Computed values

| Crystal | Symmetry | Case | Theory | Net spin on the atom (in its Voronoi cell) [electrons] |
|---|---|---|---|---|
| 4H-SiC | P63mc | Be on Si's site next to vanadium (V, which isn't a vacancy) on Si's site, 4H polytype, charge 0, spin 1/2, on the hexagonal site of Si and the quasi-cubic site of Si, about C1 symmetry, nucleus: Si with 4 C at 1.86 to 1.90 Å, 1.86 Å from the atom with the most spin, the 3rd highest in isotropic coupling's size of 3 such | DD-PBE0 on HSE06 geometries | 0.004 |